double perovskite Sr2ZnUO6
functional: r2SCAN meta-GGA
electronic permittivity: 4.30
ionic permittivity: 12.6
refractive index: 2.07
birefringence: 0.018
reflectance below the gap: 0.122
electronic polarisability: 17.3 Å³ per formula unit

AgMgPt2O6 (space group Cmmm, #65)
functional: r²SCAN and HSE06
electronic permittivity: 7.06
ionic permittivity: 4.39
refractive index: 2.66
birefringence: 0.147
reflectance below the gap: 0.205
electronic polarisability: 18.4 Å³ per formula unit

TaSbF10 (space group P-1, #2)
functional: r²SCAN and r²SCAN+rVV10
electronic permittivity: 2.13
ionic permittivity: 3.19
refractive index: 1.46
birefringence: 0.017
reflectance below the gap: 0.035
electronic polarisability: 11.2 Å³ per formula unit

BaGeN2 (space group Cmce)
functional: r2SCAN meta-GGA
electronic permittivity: 5.32
ionic permittivity: 11.8
refractive index: 2.31
birefringence: 0.095
reflectance below the gap: 0.156
electronic polarisability: 9.35 Å³ per formula unit

BaTi(AsO4)2 (space group C2/m, #12)
functional: HSE06 hybrid DFT
electronic permittivity: 3.30
refractive index: 1.82
birefringence: 0.053
reflectance below the gap: 0.084
electronic polarisability: 18.4 Å³ per formula unit

InZrF5 (space group P21/c, #14)
functional: HSE06 hybrid DFT
electronic permittivity: 3.06
refractive index: 1.75
birefringence: 0.054
reflectance below the gap: 0.074
electronic polarisability: 10.3 Å³ per formula unit

Cu2CdSiSe4 (space group I-42m, #121)
functional: r2SCAN meta-GGA
electronic permittivity: 8.51
ionic permittivity: 2.67
refractive index: 2.92
birefringence: 0.038
reflectance below the gap: 0.240
electronic polarisability: 30.5 Å³ per formula unit

LaLuO3 (space group R-3c, #167)
functional: HSE06 hybrid DFT
electronic permittivity: 4.10
refractive index: 2.03
birefringence: 0.108
reflectance below the gap: 0.115
electronic polarisability: 8.94 Å³ per formula unit

NaHoGeO4 (space group Pnma)
functional: HSE06 hybrid DFT
electronic permittivity: 2.96
refractive index: 1.72
birefringence: 0.037
reflectance below the gap: 0.070
electronic polarisability: 9.01 Å³ per formula unit

Cu(NO3)2 (space group Pmn21, #31)
functional: r²SCAN and HSE06
electronic permittivity: 2.52
ionic permittivity: 1.76
refractive index: 1.59
birefringence: 0.114
reflectance below the gap: 0.052
electronic polarisability: 9.49 Å³ per formula unit
measured: Cu(NO3)2 (phase not stated): refractive index 1.734 (at 589 nm, greatest principal value)

Sn2(BF4)F3 (space group Pnma)
functional: r²SCAN and r²SCAN+rVV10
electronic permittivity: 2.67
ionic permittivity: 10.3
refractive index: 1.63
birefringence: 0.027
reflectance below the gap: 0.058
electronic polarisability: 13.0 Å³ per formula unit

Zn2NiAsO6 (space group C2/c, #15)
functional: HSE06 hybrid DFT
electronic permittivity: 4.56
refractive index: 2.13
birefringence: 0.308
reflectance below the gap: 0.131
electronic polarisability: 13.3 Å³ per formula unit

Ba5Dy8Zn4O21 (space group I4/m)
functional: r2SCAN meta-GGA
electronic permittivity: 4.20
ionic permittivity: 14.4
refractive index: 2.05
birefringence: 0.005
reflectance below the gap: 0.118
electronic polarisability: 66.3 Å³ per formula unit

pyrochlore Gd2Ti2O7
functional: DFT (PBEsol)
remark: has imaginary modes
electronic permittivity: 6.24
refractive index: 2.50
birefringence: 0.000
reflectance below the gap: 0.183
electronic polarisability: 19.7 Å³ per formula unit
highest polar longitudinal frequency: 687 cm-1
measured: Gd2Ti2O7 (Fd-3m): refractive index 2.34 (film, approximate)

KBe2B3O7 (space group C2/c, #15)
functional: HSE06 hybrid DFT
electronic permittivity: 2.40
refractive index: 1.55
birefringence: 0.099
reflectance below the gap: 0.047
electronic polarisability: 10.5 Å³ per formula unit

CoFeTa4O12 (space group Cmmm, #65)
functional: r²SCAN+U and PBEsol+U
electronic permittivity: 5.83
ionic permittivity: 26.6
refractive index: 2.41
birefringence: 0.090
reflectance below the gap: 0.172
electronic polarisability: 30.6 Å³ per formula unit

CdZnTeSe (space group R3m, #160)
functional: r²SCAN and r²SCAN+rVV10
electronic permittivity: 7.71
ionic permittivity: 3.67
refractive index: 2.78
birefringence: 0.025
reflectance below the gap: 0.221
electronic polarisability: 18.6 Å³ per formula unit

Y(SeO4)F (space group C2/m)
functional: r2SCAN meta-GGA
electronic permittivity: 2.80
ionic permittivity: 4.71
refractive index: 1.67
birefringence: 0.050
reflectance below the gap: 0.064
electronic polarisability: 9.24 Å³ per formula unit

triplite-type Co2(PO4)F
functional: HSE06 hybrid DFT
electronic permittivity: 2.98
refractive index: 1.73
birefringence: 0.020
reflectance below the gap: 0.071
electronic polarisability: 8.47 Å³ per formula unit

CrPSeS3 (space group C2/m, #12)
functional: HSE06 hybrid DFT
electronic permittivity: 6.36
refractive index: 2.52
birefringence: 0.682
reflectance below the gap: 0.187
electronic polarisability: 19.6 Å³ per formula unit

InTa2F11 (space group Ibam, #72)
functional: r2SCAN meta-GGA
remark: has imaginary modes
electronic permittivity: 2.34
refractive index: 1.53
birefringence: 0.036
reflectance below the gap: 0.044
electronic polarisability: 18.8 Å³ per formula unit
highest polar longitudinal frequency: 700 cm-1

Zn(HSO4)2 (space group P21/c)
functional: r2SCAN meta-GGA
electronic permittivity: 2.50
ionic permittivity: 3.37
refractive index: 1.58
birefringence: 0.060
reflectance below the gap: 0.051
electronic polarisability: 11.5 Å³ per formula unit

GaPOSe3 (space group P1, #1)
functional: HSE06 hybrid DFT
electronic permittivity: 5.03
refractive index: 2.24
birefringence: 0.315
reflectance below the gap: 0.147
electronic polarisability: 20.0 Å³ per formula unit

Hg2P3Cl (space group C2/c)
functional: r2SCAN meta-GGA
electronic permittivity: 9.89
ionic permittivity: 8.76
refractive index: 3.14
birefringence: 0.241
reflectance below the gap: 0.268
electronic polarisability: 23.9 Å³ per formula unit

K4Hf5O12 (space group P-3m1, #164)
functional: HSE06 hybrid DFT
electronic permittivity: 3.49
refractive index: 1.87
birefringence: 0.013
reflectance below the gap: 0.092
electronic polarisability: 32.5 Å³ per formula unit

KAs (space group P212121, #19)
functional: HSE06 hybrid DFT
electronic permittivity: 6.23
refractive index: 2.50
birefringence: 0.673
reflectance below the gap: 0.183
electronic polarisability: 9.25 Å³ per formula unit

Ba8V7O22 (space group C2/m, #12)
functional: r²SCAN+U and PBEsol+U
electronic permittivity: 6.60
refractive index: 2.57
birefringence: 0.739
reflectance below the gap: 0.193
electronic polarisability: 86.1 Å³ per formula unit
highest polar longitudinal frequency: 911 cm-1

Ca5ZnO6 (space group C2/m)
functional: r2SCAN meta-GGA
electronic permittivity: 3.74
ionic permittivity: 41.2
refractive index: 1.93
birefringence: 0.003
reflectance below the gap: 0.101
electronic polarisability: 17.9 Å³ per formula unit

GaBr2 (space group Pnna, #52)
functional: r²SCAN and r²SCAN+rVV10
electronic permittivity: 4.01
ionic permittivity: 13.4
refractive index: 2.00
birefringence: 0.093
reflectance below the gap: 0.111
electronic polarisability: 11.0 Å³ per formula unit

CoSb2O3Br2 (space group P-1, #2)
functional: r²SCAN+U+rVV10 and HSE06
electronic permittivity: 4.46
ionic permittivity: 6.60
refractive index: 2.11
birefringence: 0.246
reflectance below the gap: 0.128
electronic polarisability: 20.7 Å³ per formula unit

SrZnNiF6 (space group P-31c)
functional: HSE06 hybrid DFT
electronic permittivity: 2.14
refractive index: 1.46
birefringence: 0.024
reflectance below the gap: 0.035
electronic polarisability: 8.27 Å³ per formula unit

Sr2MoO5 (space group C2/m, #12)
functional: r2SCAN meta-GGA
electronic permittivity: 3.22
ionic permittivity: 6.77
refractive index: 1.79
birefringence: 0.052
reflectance below the gap: 0.081
electronic polarisability: 14.0 Å³ per formula unit